Calculated properties

Formula, Space group, System, Theory, Remark, Result
reaction Mo(cyclo[C(CH2)CHCHCHCHCH])(PhMe)* → Mo(PhMe)* + cyclo[C(CH2)CHCHCHCHCH]* on Mo(110) precovered with 9.1 O per nm², -, periodic surface cell of 1.75 square nanometres, harmonic transition-state theory on rev-vdW-DF2, this method missed its lab check on clean surfaces' barriers; the saddle has no imaginary mode on a rigid slab; the saddle is mainly another motion than the bond's breaking, "log10 of the forward rate constant in s⁻¹ (200 °C) 8.9; log10 of the forward rate constant in s⁻¹ (300 °C) 9.6; log10 of the forward rate constant in s⁻¹ (400 °C) 10.0; log10 of the backward rate constant in s⁻¹ (300 °C, per site at unit coverages) 2.6"
α-quartz SiO2, P3221, "Sn on Si's site next to Sn on Si's site, charge -1, spin 1/2, about C1 symmetry, nucleus: O with 1 Si at 1.59 Å and 1 Sn at 1.95 Å, 3.57 Å from the atom with the most spin", DD-PBE0 on HSE06 geometries, "a lower, rearranged state exists", isotropic ¹⁷O hyperfine coupling a -85.3 MHz; axial ¹⁷O hyperfine coupling b (A∥ = a + 2b) -6.03 MHz; quadrupole coupling eQVzz/h of ¹⁷O -5.24 MHz; net spin on the atom (in its Voronoi cell) 0.059 electrons
an O vacancy near the interface of SiO2 on relaxed Si0.5Ge0.5(001), -, "0.1 Å into the Si0.5Ge0.5 from interface 1, total charge 0, reaction: Si-Si + H2 → Si-H + H-Si", HISS, one path at one site in one model; the reactants have a lower arrangement; not checked against measurements, forward barrier 1.66 eV; reaction energy (final less initial state) -0.35 eV
Pt, "Fm-3m, cubic", "free-standing 1.13 nm thick (111) film, 5 atomic layers thick, top surface covered by an ordered chlorine overlayer at 7.5 atoms nm⁻², T = 300 K, current ∥ [1-21]", DFT (PBEsol), not checked against measurements; the adsorbed atoms are so close that they probably repel and overlap, ballistic conductance per width 22.6 G₀/nm; ballistic conductance per cross-sectional area 1.55 ×10¹⁵ S/m²; ratio to the bulk's ballistic conductance per area 0.716; ratio to the bulk's conductivity (at the same constant relaxation time) 0.472; ratio to the clean film's ballistic conductance (along the same crystal direction) 0.833
monoclinic ZrO2, -, "Zr-site Ca paired with O-site F (Ca_Zr–F_O), charge 0, spin 1/2, on the O site with 3 Zr at a mean 2.09 Å, about C1 symmetry, nucleus: O with 1 O at 2.13 Å and 4 Zr at 2.22 to 2.35 Å, 2.13 Å from the atom with the most spin", HSE06 hybrid DFT, this charge is never the stable one, principal ¹⁷O hyperfine value (smallest in size) -9.55 MHz; principal ¹⁷O hyperfine value (middle in size) -10.2 MHz; principal ¹⁷O hyperfine value (largest in size) -185 MHz; core-polarization part of the isotropic ¹⁷O hyperfine coupling 50.1 MHz
amorphous indium gallium zinc oxide with an atomic ratio of In:Ga:Zn = 2:1:1, -, hydroxyl's O at interstitial H (charge +1), r2SCAN with half a core hole, such values missed their lab check; a learned potential made the glass; some sites aren't minima in HSE06; some sites include a lasting rearrangement of the glass, "onset of the O K-edge absorption (where the cross-section reaches 0.25 Mb, with 1 eV broadening, calibrated to ZnO's measured peak, mean over the 4 sites where it's bonded to 1 In, 1 Ga and 1 Zn) 533.78 eV; onset of the O K-edge absorption (where the cross-section reaches 0.25 Mb, with 1 eV broadening, calibrated to ZnO's measured peak, mean over the 3 sites where it's bonded to 1 In and 2 Zn) 533.82 eV; centroid of the O K-edge absorption (over 528 to 548 eV, with 1 eV broadening, calibrated to ZnO's measured peak, mean over 33 sites) 540.03 eV; centroid of the O K-edge absorption (over 528 to 548 eV, with 1 eV broadening, calibrated to ZnO's measured peak, lowest of 33 sites) 539.36 eV; centroid of the O K-edge absorption (over 528 to 548 eV, with 1 eV broadening, calibrated to ZnO's measured peak, highest of 33 sites) 540.95 eV; scatter (1σ) of the centroid of the O K-edge absorption (over 33 sites) 0.35 eV"
the gas-phase dissociative ionization e⁻ + Al(iPr)3 → Al(iPr)2⁺ + iPr + 2 e⁻, -, -, CCSD(T)//ωB97X-D3(BJ), not checked against measurements, thermochemical threshold energy at 0 K 9.03 eV
SiO2/Si(001) stack (structure 3), -, "O atom (bonded to 2 Si at 1.61 to 1.67 Å with an angle of 134°; 3.0 Å from the defect's centre; 1.4 Å into the amorphous SiO2 from the interface) at a Si dangling bond (backed by three Si, a centre of the Pb family) with B in place of the Si (charge -1; spin moment 1 μB; 1.1 Å into the Si from the interface) in a stack", HSE06 hybrid DFT, one small model of the interface, intrinsic-atomic-orbital (IAO) charge of O (ground state) -0.91 e
product complex of the gas-phase protolysis MoCp2Cl2 + HI → MoCp2ClI + HCl, -, in the singlet electronic state, ωB97X-D3(BJ), -, H-Cl distance (bond that the reaction forms) 1.31 Å; H-Cl Mayer bond order (bond that the reaction forms) 0.87
amorphous indium gallium zinc oxide with an atomic ratio of In:Ga:Zn = 2:1:3, -, "O atom (of a hydroxyl; neighbours Zn at 2.02 Å (which has 5 O), In at 2.17 Å (6 O), Zn at 2.18 Å (5 O); H at 0.981 Å; 0.98 Å from the defect) at interstitial H (charge +1; as a hydroxyl; nearest metals Zn at 2.4 Å, Ga at 2.4 Å, In at 2.4 Å, Zn at 2.6 Å and In at 2.7 Å), broadened by 1 eV, energy scale aligned to the experimental peak of ZnO", r2SCAN with half a core hole, such values missed their lab check; a learned potential made the glass; includes a lasting rearrangement of the glass, onset of the O K-edge absorption (where the cross-section reaches 0.25 Mb) 533.74 eV; centroid of the O K-edge absorption (over 528 to 548 eV) 540.19 eV; peak energy of the O K-edge absorption (1st of 2 peaks) 537.9 eV; peak energy of the O K-edge absorption (2nd of 2 peaks) 540.1 eV
single Fe adatom on the Rh(111) surface, -, adsorbed without reacting with the surface, DFT (PBEsol), the same calculation in r2SCAN+rVV10 missed its lab check, binding energy against the free atom (positive if bound) 4.69 eV
wurtzite ZnO with Be on 8.33% of the cation sites, -, "(0001) film at +3% biaxial strain, one quasi-random Zn44Be4O48 cell", r2SCAN+rVV10, not checked against measurements, static permittivity perpendicular to c (at fixed strain) 9.34; static permittivity along c (at fixed strain) 10.33
amorphous gallium zinc oxide with an atomic Ga:Zn ratio of 5:1, -, "Ga atom (bonded to 5 O at 1.91 to 2.06 Å), sample 4, generated by quenching, no defect introduced", HSE06 on r2SCAN geometries, such values missed their lab check; a learned potential made the glass, quadrupole coupling C_Q of ⁷¹Ga -5.8 MHz
V_Si near the interface of HfO2 over SiO2 on Si(001), -, "site coordinated to 4 Si in the Si layer, 7.2 Å below its upper (001) interface with SiO2 (interface 1)", r2SCAN meta-GGA, one site in one model; a nearby site is lower; a lower state of another sort isn't counted; the same calculation in HSE06 missed its lab check, transition level above valence band of Si (+1/0) 0.09 eV
(1-102)-oriented α-Al2O3 with 8.2 HBr/nm² adsorbed on a previously adsorbate-free surface, -, in-plane supercell area: 1.22 nm2, r2SCAN+rVV10, "a rebuilt layer, which a real surface needn't reach", shift of the vacuum level from the unmodified surface (against the potential deep in the slab) 2.83 eV
amorphous GeSe2 network, -, "reaction Ge-Se + H2S → Ge-SH + H-Se of one molecule with one Ge-Se bond, search over bonds of this kind, lowest result", r2SCAN on r2SCAN+rVV10 geometries, the same calculation in r2SCAN+rVV10 missed its lab check on reaction energies; a learned potential made the glass, "reaction energy (from the free gas and the empty glass, negative if favourable) 0.11 eV"
HfH(NH2)F(a) → Hf(NH2)F(a) + H(a) on HfN(100)-Hf/N, -, -, optB88-vdW//rev-vdW-DF2, the same calculation in rev-vdW-DF2 missed its lab check, activation barrier from the adsorbed reactant 0.65 eV
gaseous In(C5Me5)Me, -, name: methyl(pentamethylcyclopentadienyl)indium, binary-encounter-Bethe (BEB) theory on G0W0 levels//ωB97X-D3(BJ), not checked against measurements, "electron-impact ionization rate coefficient (Maxwellian electrons, kT = 2 eV) 2.4e-15 m³/s; electron-impact ionization rate coefficient (Maxwellian electrons, kT = 3 eV) 1.3e-14 m³/s; electron-impact ionization rate coefficient (Maxwellian electrons, kT = 5 eV) 6.3e-14 m³/s; electron-impact ionization rate coefficient (Maxwellian electrons, kT = 10 eV) 2.8e-13 m³/s"
clean (10-10) surface of GaN, -, "recoil ejection of N from the surface, N sitting 0.91 Å below the top atom, 4-fold coordinated to substrate Ga, one run after a 9.16 eV kick straight out along the normal, lateral cell area 0.99 nm², 0 K", r2SCAN molecular dynamics, -, gain in potential energy (at 55.15 fs) 7.61 eV; gain in potential energy (at 74.76 fs) 8.01 eV; gain in potential energy (at 97.22 fs) 8.40 eV
bare monoclinic HfO2(-111), -, "reaction Zr(NMe2)4 → Zr(NMe2)3* + NMe2* (dissociative adsorption), 1.31 nm² simulation cell", ωB97M-V//r2SCAN+rVV10, not checked against measurements; other bonds change too, reaction energy (from the separated reactants to the product) -3.59 eV
beta-Si3N4, -, "Si-site Hf paired with Si-site Mg (Hf_Si–Mg_Si), charge -1, spin 1/2, about Cs symmetry, nucleus: Si with 4 N at 1.64 to 1.77 Å, 3.43 Å from the atom with the most spin, mean of 2 alike", HSE06 hybrid DFT, -, net spin on the atom (in its Voronoi cell) 0.000 electrons; net p spin on the atom (in its PAW sphere) -0.001 electrons; net d spin on the atom (in its PAW sphere) 0.001 electrons
Si, -, "Ag at a substitutional site paired with a H interstitial defect (Ag_Si–H_i), charge 0, spin 1, about C3v symmetry, nucleus: Si with 4 Si at 2.34 to 2.36 Å, 5.81 Å from the atom with the most spin, mean of 3 alike", PBEsol on HSE06 geometries, not fully relaxed; the isotropic part lacks core polarization, isotropic ²⁹Si hyperfine coupling a -3.99 MHz; axial ²⁹Si hyperfine coupling b (A∥ = a + 2b) -0.63 MHz
isolated Ge atom dissolved in a-SiO2 (OH:Si = 1:6), -, "total cell charge +2, mean over cells of the lowest-energy site", r2SCAN meta-GGA, this method missed its lab check; the glass is a bond-switching model, distance from Ge to its nearest atom 1.84 Å
uncoated hexagonal La2O3 (0001), -, "ordered monolayer of the phosphonic acid C12H27O3P (R-PO(OH)2 → RPO3H* + H*, R = dodecyl, H* on a surface anion), 4.99 molecules/nm², 2 per cell", rev-vdW-DF2, "this kind of calculation missed its lab check; such tilts were far too large; protons moved, so the layer isn't quite the equation's product; includes a rearrangement of the surface", mean tilt of the tails from the surface normal 19 degrees